Computed values

Within r²SCAN+rVV10, initially bare In0.5Ga0.5As(110), after adsorbing 8.2 Cl per nm² (1.46 nm² cell) (remark: a rebuilt layer, which a real surface needn't reach; from a provisional projection; the alloy is an ordered stand-in) is found to have an initial-state average ICOHP of the back bonds to As left unbroken, for surface Ga that gains 1 added Cl neighbours of -5.43 eV and a mean ICOHP per intact Ga–As back bond in the modified surface, surface Ga carrying 1 added Cl of -4.58 eV.